DFT results

At the HSE06 level, a Si dangling bond (backed by three Si, a centre of the Pb family) near the interface of (110) silicon with a SiO₂ overlayer (0.9 Å into the Si from interface 1, total charge 0, reaction: Si• + NH3 → Si-NH2 + H) (remark: one path at one site in one model; the bonds that change differ from those named; the released atom ends up bonded, not free; not checked against measurements) shows a relative energy of the transition state (zero: separated neutral dangling bond and NH₃ gas molecule) of 0.95 eV.
According to r2SCAN, the •Ga≡N3 defect near the interface of SiO₂ on polar-face Al₀.₂₅Ga₀.₇₅N (0.6 Å into the Al0.25Ga0.75N from interface 1, the metal face, (0001), of Al0.25Ga0.75N against SiO2, total charge 0, reaction: among the atoms of Ga• + NH3, a step that breaks N-H and forms Ga-H) (remark: one path at one site in one model; a more direct path may be much lower; not checked against measurements) has a relative energy of the transition state (zero: separated neutral dangling bond and NH₃ gas molecule) of 0.10 eV.
At the HISS level, a Si dangling bond (backed by three Si) near the interface of Al2O3 on Si(001) (0.5 Å into the Si from interface 2, the lower (001) face of Si against Al2O3, total charge 0, reaction: Si• + NH3 → Si-NH2 + H) (remark: one path at one site in one model; the bonds that change differ from those named; not checked against measurements) shows a relative energy of the transition state (zero: separated neutral dangling bond and NH₃ gas molecule) of 0.85 eV.
According to LC-ωPBE, an In dangling bond (back-bonded to two P and one O) near the Al₂O₃/In-terminated InP(001) interface (0.4 Å into the InP from interface 2, the lower cation-terminated (001) face of InP against Al2O3, total charge 0, reaction: In• + NH3 → In-NH2 + H) (remark: one path at one site in one model; the released atom ends up bonded, not free; not checked against measurements) has a relative energy of the transition state (zero: separated neutral dangling bond and NH₃ gas molecule) of 1.45 eV and an energy of the final state with respect to the neutral dangling bond plus free NH₃ of 0.49 eV.
At the r2SCAN level, a near-interface Si dangling bond backed by three O, SiO₂ on Si₀.₅Ge₀.₅(001) strained to Si (3.6 Å into the amorphous SiO2 from interface 2, total charge 0, reaction: Si• + NH3 → Si-NH2 + H) (remark: one path at one site in one model; the bonds that change differ from those named; an end point may not be fully relaxed; more than one step, with one saddle converged; not checked against measurements) shows a relative energy of the transition state (zero: separated neutral dangling bond and NH₃ gas molecule) of -0.09 eV.